First-principles data

When Co(0001) with adsorbed CHNC(CH3)NC is calculated with RPBE//rev-vdW-DF2 (remark: the same calculation in rev-vdW-DF2 missed its lab check; some starts fell apart, so it may be short-lived), the energy of formation from CH4(g), NH3(g) and H2(g) is 7.21 eV.
When Ru(C2H5)Cl3 on Al-terminated RuAl(100) is calculated with RPBE//rev-vdW-DF2 (remark: the same calculation in rev-vdW-DF2 missed its lab check), the formation energy relative to Ru(s), CH4(g), HCl(g) and H2(g) is -1.33 eV.
When adsorbed Si(CH3)(OC(CH3)(CHC(CH3)(O))) on molybdenum (110) is calculated with RPBE//rev-vdW-DF2 (remark: the same calculation in rev-vdW-DF2 missed its lab check), the formation energy (gas-phase reference states: CH4, SiH4, H2O, H2) is 4.86 eV.
We ran optB88-vdW//rev-vdW-DF2 on Ir(111) with adsorbed Ir(PF3)2 (remark: the same calculation in rev-vdW-DF2 missed its lab check) and found that its formation energy relative to Ir(s), HF(g), PH3(g) and H2(g) is -5.28 eV.
When the CH(O)CH2CH2CHCHCH2CH2CH ring adsorbed on Rh(211) is calculated with rev-vdW-DF2 (remark: this method missed its lab check), the energy of formation from H2O(g), CH4(g) and H2(g) is 6.30 eV.
We ran HISS on a peroxide-type STH defect (q = +2) in a-In2O3 (on atoms within a few Å of an O site at the top of the valence band, originally bonded to In at 2.14 Å, In at 2.21 Å, In at 2.31 Å, In at 2.31 Å, Fermi level at the conduction band minimum, against the perfect film) (remark: a learned potential made the glass; not checked against measurements, and a related check on crystals missed; one site in one model) and found that its E_form, charge state +2 is 3.01 eV.
We ran r²SCAN+rVV10//rev-vdW-DF2 on the Si-precovered (12.8 adatoms/nm²) mixed Co/Si termination of CoSi(100) with one H adatom added (lateral cell area: 1.17 nm²) (remark: the same calculation in rev-vdW-DF2 missed its lab check on clean surfaces; the surface itself rearranges; the slab's lower magnetic state isn't used) and found that its formation energy relative to H2(g) is -0.21 eV and its adsorption energy difference from the bare surface (positive if weaker) is 0.08 eV.
When MoCl(ads) on β-Mo2N(001) (Mo/N-term.) is calculated with optB88-vdW//rev-vdW-DF2 (remark: the same calculation in rev-vdW-DF2 missed its lab check), the formation energy w.r.t. Mo(s) + HCl(g) + H2(g) is -0.48 eV.
When interstitial-type Hf defect near the interface of a monoclinic HfO2(001) layer on non-crystalline SiO2 (1.1 Å into the amorphous SiO2 from interface 2, bonded to 5 O at charge +4, bonded to 6 O at charge -2, Fermi level at the VBM of monoclinic HfO2, against hcp Hf) is calculated with hybrid DFT (HSE06) (remark: one site in one model; includes a wider rearrangement of the stack; the defect moves or rebonds away from this site; not converged with the cell's size; a hybrid's energy for a metal is a doubtful reference; not checked against measurements), the E_form(q = +4) is -14.86 eV.
When Cu(CF3C(O)CC(CF3)O)(vtms) adsorbed on Al-terminated θ-CuAl2(001) (vtms: vinyltrimethylsilane, SiC5H12) is calculated with rev-vdW-DF2 (remark: this method missed its lab check), the formation energy (against Cu(s), CH4(g), SiH4(g), H2O(g), HF(g) and H2(g)) is 9.99 eV.
We ran DFT (r2SCAN) on the O-site N dopant in amorphous InGaZnO (In/Ga/Zn = 1/1/4) (mean across sites, E_F at CBM, reservoirs ½N2 and ½O2) (remark: a learned potential made the glass; not checked against measurements, and a related check on crystals missed) and found that its E_form, charge state +1 is 5.37 eV and its E_form, charge state -1 is 4.16 eV.
When a peroxy linkage formed by self-trapped holes (charge state +2) in an amorphous oxide of In and Zn in the atomic ratio 2:1 (on atoms within a few Å of an O site at the top of the valence band, originally bonded to Zn at 1.89 Å, Zn at 1.90 Å, Zn at 1.94 Å, Zn at 2.02 Å, Fermi level at the conduction band minimum, against the perfect film) is calculated with DFT (r2SCAN) (remark: a learned potential made the glass; not checked against measurements, and a related check on crystals missed; one site in one model; the holes would rather be in the valence band), the E_form, charge state +2 is 1.95 eV.
When O vacancy in amorphous In–Ga–O with a cation ratio In:Ga of 1:1 (mean over 8 sampled sites with 3 In + 1 Ga around O, Fermi level at the conduction band bottom, relative to ½O2) is calculated with hybrid DFT (HSE06) (remark: a learned potential made the glass; not checked against measurements; some of its traps are shallow in r2SCAN, and may ionise in a larger cell), the E_form, charge state 0 is 3.79 eV.
When the F dopant at the O site of amorphous In-Zn-O with cation ratio In:Zn = 1:2 (mean across sites, E_F at CBM, reservoirs ½F2 and ½O2) is calculated with DFT (r2SCAN) (remark: a learned potential made the glass; not checked against measurements; some sites trap no further electrons), the E_form, charge state +1 is -1.45 eV.
When an interstitial N2 molecule in a-GaZnO with Ga:Zn = 5:1 (cavity-adjacent position occupied in the 0 charge state by molecular N2, both N atoms uncoordinated by metal, ε_F at the CBM, chemical potential taken from N2 gas) is calculated with HISS (remark: a learned potential made the glass; not checked against measurements; without dispersion; one site in one model), the E_form, charge state 0 is 0.76 eV.
When interstitial oxygen in amorphous Ga2O3 (site that forms a peroxide in charge state 0, with O–Ga bond lengths of 1.86 and 2.16 Å for one O and 1.90 and 2.16 Å for the other, E_F at the CBM, referenced to ½O2) is calculated with HISS (remark: a learned potential made the glass; not checked against measurements, and a related check on crystals missed; one site in one model), the E_form, charge state 0 is 0.68 eV and the E_form, charge state -2 is -2.70 eV.
We ran HSE06 (relaxed in HSE06) on interstitial Cl in amorphous In-Ga oxide (In:Ga = 1:5) (at a site where it rests at charge -1 as a chloride ion, with Cl bonded to Ga at 2.33 Å, Ga at 2.67 Å, Fermi level at the conduction band minimum, against ½Cl2) (remark: a learned potential made the glass; not checked against measurements; one site in one model) and found that its E_form, charge state -1 is -1.11 eV.
We ran RPBE//rev-vdW-DF2 on adsorbed SiH2I on tetragonal MoSi2(112) (Si termination, 19.4 Mo/nm² preadsorbed) (lateral cell area: 1.24 nm²) (remark: the same calculation in rev-vdW-DF2 missed its lab check on clean surfaces; the surface itself rearranges; an adsorbed state may be short-lived) and found that its energy of formation from SiH4(g), HI(g) and H2(g) is -2.75 eV and its adsorption energy difference from the bare surface (positive if weaker) is -1.62 eV.
We ran hybrid DFT (HSE06) on an O vacancy near the interface of orthorhombic Hf0.5Zr0.5O2(100) on amorphous SiO2 (5.7 Å into the amorphous SiO2 from interface 1, at a site bonded to 2 Si, Fermi level at the VBM of orthorhombic Hf0.5Zr0.5O2, against O2 molecules) (remark: one site in one model; not checked against measurements) and found that its E_form(q = 0) is 5.41 eV.
When SiCl(CH3)2 adsorbed on Ni(111) is calculated with RPBE//rev-vdW-DF2 (remark: the same calculation in rev-vdW-DF2 missed its lab check), the formation energy (gas-phase reference states: CH4, SiH4, HCl, H2) is -0.36 eV.
We ran hybrid DFT (HSE06) on interstitial H near the interface of SiO2 on 4H-SiC(1-100) (1.8 Å into the amorphous SiO2 from interface 1, bonded to 1 O at charge +1, bonded to 1 O at charge -1, Fermi level at the VBM of 4H-SiC, against H2 molecules) (remark: one site in one model; not checked against measurements) and found that its E_form(q = +1) is -0.97 eV.
We ran optB88-vdW//rev-vdW-DF2 on SiH2Cl adsorbed on Si-terminated C54-TiSi2(111) precovered with 4.4 CH3CH(CH3)O per nm² (1.36 nm² cell) (remark: the same calculation in rev-vdW-DF2 missed its lab check on clean surfaces; the surface itself rearranges; the layer has a lower arrangement that the search missed; the search may have missed a lower arrangement of the layer) and found that its energy of formation from SiH4(g), HCl(g) and H2(g) is -0.14 eV and its adsorption energy difference from the bare surface (positive if weaker) is 1.20 eV.
When an interstitial N2 in amorphous InGaZnO_x (In:Ga:Zn = 1:1:2) (mean for sites next to voids, Fermi energy at the conduction band edge, with respect to gaseous N2) is calculated with DD-PBE0 (remark: a learned potential made the glass; not checked against measurements; without dispersion), the E_form, charge state 0 is 1.09 eV.
We ran optB88-vdW//rev-vdW-DF2 on NH2 adsorbed on Ru(0001) precovered with 1.3 chd per nm² (1.59 nm² cell, chd: 1,3-cyclohexadiene) (remark: the same calculation in rev-vdW-DF2 missed its lab check on clean surfaces; the search may have missed a lower arrangement of the layer) and found that its ΔE_f [NH3(g)/H2(g) reference] is -0.63 eV.
When CH2CCH/Al3Sc(111) with mixed Al/Sc termination is calculated with r²SCAN+rVV10//rev-vdW-DF2 (remark: the same calculation in rev-vdW-DF2 missed its lab check), the ΔE_f [CH4(g)/H2(g) reference] is 3.69 eV.
We ran RPBE//rev-vdW-DF2 on SiHCl adsorbate on Ni-terminated δ-Ni2Si(100) (lattice axes b < a < c) (remark: the same calculation in rev-vdW-DF2 missed its lab check) and found that its energy of formation from SiH4(g), HCl(g) and H2(g) is -1.50 eV.
When atomic Nb adsorbed on Si-terminated NbSi2(10-12) is calculated with optB88-vdW//rev-vdW-DF2 (remark: the same calculation in rev-vdW-DF2 missed its lab check; the surface itself rearranges), the formation energy relative to Nb(s) is 0.34 eV.
We ran rev-vdW-DF2 on the CH2CH2CH2CHCHCH ring adsorbed on W(110) (remark: this method missed its lab check) and found that its ΔE_f [CH4(g)/H2(g) reference] is 3.62 eV.
When an N vacancy near the interface of Si3N4 on the polar faces of GaN (3.4 Å into the amorphous Si3N4 from interface 1, the Ga face, (0001), of GaN against Si3N4, at a site bonded to 3 Si, Fermi level at the VBM of GaN, against N2 molecules) is calculated with DFT (r2SCAN) (remark: one site in one model; not checked against measurements), the E_form(q = +1) is 3.43 eV, the E_form(q = 0) is 5.54 eV and the E_form(q = -1) is 8.17 eV.
We ran optB88-vdW//rev-vdW-DF2 on CH2CCH/TiN(100) with mixed N/Ti termination (remark: the same calculation in rev-vdW-DF2 missed its lab check) and found that its ΔE_f [CH4(g)/H2(g) reference] is 3.94 eV.
When CH3C(CH)NCHCHNC(CH3)CH3/NiAl(110) with mixed Al/Ni termination is calculated with r²SCAN+rVV10//rev-vdW-DF2 (remark: the same calculation in rev-vdW-DF2 missed its lab check), the energy of formation from CH4(g), NH3(g) and H2(g) is 9.05 eV.
We ran RPBE//rev-vdW-DF2 on CH2NH2 on Si-terminated TaSi2(10-12) (remark: the same calculation in rev-vdW-DF2 missed its lab check) and found that its energy of formation from CH4(g), NH3(g) and H2(g) is 0.95 eV.